DFT results

At the HSE06 level, Sn substituting for As (site 1 of 2) in Rb2As2SSe3 [P1] (1 in 8) shows an a of 6.798 Å, a b lattice parameter of 6.923 Å, a lattice constant c of 7.043 Å, a mean dopant-site bond length (CN = 4) of 2.657 Å and a lattice volume change on a per-atom basis of 2.105 %.
At the r2SCAN level, Cr1 Pd12 Sn3 [P4/mmm] shows an a of 3.988 Å and a lattice constant c of 15.81 Å.
According to r2SCAN, indium replacing aluminum (InAl) in Al1 Ca2 Ge1 P1 [P-1] (1 out of 6) has an a of 4.225 Å, a b lattice parameter of 6.726 Å, a lattice constant c of 8.527 Å, a mean dopant-site bond length (CN = 4) of 2.691 Å and a lattice volume change on a per-atom basis of 1.655 %.
According to HSE06, platinum replacing beryllium (PtBe) in β-BeO (1 out of 32) has an a of 4.658 Å, a lattice constant c of 2.695 Å, a mean dopant-site bond length (CN = 4) of 2.052 Å and a lattice volume change on a per-atom basis of 3.310 %.
According to r²SCAN+D3(BJ), phosphorus replacing sulfur (PS) (site 3 of 3) in S5 Se1 Ta1 W2 [Cm] (doped with 20% phosphorus) has an a of 5.649 Å, a b lattice parameter of 9.819 Å, a lattice constant c of 6.285 Å, a mean dopant-site bond length (CN = 3) of 2.419 Å and a lattice volume change on a per-atom basis of -1.321 %.
According to r2SCAN, In3Ga4AlN8 [Pm] has an a of 5.387 Å, a b lattice parameter of 3.300 Å and a lattice constant c of 11.52 Å.
According to r2SCAN, Au substituting for Co in TaCoCuAl [P4mm] (1 in 8) has an a of 2.827 Å, a lattice constant c of 6.694 Å, a mean dopant-site bond length (CN = 13) of 2.733 Å and a lattice volume change on a per-atom basis of 1.901 %.
According to r2SCAN, bismuth replacing lead (BiPb) in O1 Pb2 Ti6 [P-3m1] (1 out of 6) has an a of 5.981 Å, a lattice constant c of 4.808 Å, a mean dopant-site bond length (CN = 12) of 2.998 Å and a lattice volume change on a per-atom basis of 0.118 %.
According to r2SCAN, Ge2 S1 Sn1 Te2 [Pm] has an a of 7.536 Å, a b lattice parameter of 4.130 Å and a lattice constant c of 11.03 Å.
According to r2SCAN, lead replacing bismuth (PbBi) (5-fold site) in Ba2 Bi3 Pd4 Sr1 [C222] (1 out of 9) has an a of 6.915 Å, a b lattice parameter of 6.924 Å, a lattice constant c of 11.45 Å, a mean dopant-site bond length (CN = 5) of 2.746 Å and a lattice volume change on a per-atom basis of -0.146 %.
According to PBEsol, F3 K1 O1 Te1 [P2<sub>1</sub>] has an a of 6.029 Å and a lattice constant c of 7.802 Å.
According to HSE06, bromine replacing chlorine (BrCl) in Cl2 O5 Sb4 [P2<sub>1</sub>/c] (1 out of 8) has an a of 6.371 Å, a b lattice parameter of 5.177 Å, a lattice constant c of 13.90 Å, a mean dopant–nearest-neighbour distance of 3.100 Å and a lattice volume change on a per-atom basis of 0.718 %.